| compound | space group | theory | remark | magnetic moment per atom [μB per atom] |
|---|---|---|---|---|
| Nb₃Au | P4/nmm, no. 129 | PBEsol | - | 0.00 |
| CdSnS₂ | R-3m, no. 166 | r2SCAN+rVV10 | - | 0.00 |
| Pd₂Sc₂Se₃ | R-3m, no. 166 | r2SCAN | - | 0.00 |
| NaCa3Sn8P8 | R-3m | r2SCAN | - | 0.00 |
| Ag4Cd8In4TeSe15 | Pm | HSEsol | - | 0.00 |
| Mg3Cd5Hf4O16 | C2 | r2SCAN+rVV10 | - | 0.00 |
| Pb2Ti4O9F2 | C2/m | r2SCAN | - | 0.00 |
| La₁₅Ge₉O | P6₃mc, no. 186 | r2SCAN | the magnetic order is undecided | 0.11 |
| Sc2Zr3Ir3Cu2Sn2Sb3 | R3m | r2SCANh | - | 0.00 |
| Sn₁₁SiO₂₄ | Cmmm, no. 65 | HSE06 | - | 0.00 |
| Th4ZrAgIn2 | I4/mcm | r2SCAN | - | 0.00 |
| Sc₂Zr₃N₄ | R-3m, no. 166 | r2SCAN | - | 0.00 |
| MnFe₄CoSb₄ | I-4, no. 82 | r2SCAN | the magnetic order is undecided | 1.76 |
| MgZnGaS₃Cl | Pc, no. 7 | HSE06 | - | 0.00 |
| HfTa₂Ge | P4₂/n, no. 86 | r2SCAN+rVV10 | - | 0.00 |
| Co₃Ta₂Te₁₀ | C2/m, no. 12 | r2SCAN+rVV10 | - | 0.00 |
| CoSbO₄ | P-42₁m, no. 113 | r2SCAN+U | - | 0.00 |
| Cs₂C₁₄Te₃ | P1, no. 1 | r2SCAN | - | 0.00 |
| Y2WO6 | P42/mnm | r2SCAN | - | 0.00 |
| KGdCuWO₆ | P2₁, no. 4 | HSE06 | - | 0.00 |
| Hf₁₆Ni₃₁AgAl₁₆ | I-43m, no. 217 | r2SCAN | - | 0.00 |
| Ca₃CdZnAs₂Se₂ | R3m, no. 160 | r2SCAN | - | 0.00 |
| AgGa₅Se₈ | I-4, no. 82 | r2SCAN+rVV10 | - | 0.00 |
| K₃BiO | P2₁/m, no. 11 | r2SCAN+rVV10 | - | 0.00 |
| Y₅GaTe₅ | C2/m, no. 12 | r2SCAN+rVV10 | - | 0.00 |
| BaCa₂Ru₄Si₄ | I4mm, no. 107 | r2SCAN | - | 0.00 |
| RbMo₂O₄F₅ | Imm2, no. 44 | HSE06+D3 | - | 0.00 |
| In₃₁TcO₃₂ | P4mm, no. 99 | r2SCAN | - | 0.00 |
| ScNbFeAl₃ | R-3m, no. 166 | r2SCAN | - | 0.35 |
| Na2MgGeO4 | C2221 | HSE06 | - | 0.00 |
| Cs₃KAu₂Br₂ | P4/mmm, no. 123 | r2SCAN+rVV10 | - | 0.00 |
| CsNaTh₅Sb₆ | R3m, no. 160 | r2SCAN+rVV10 | - | 0.00 |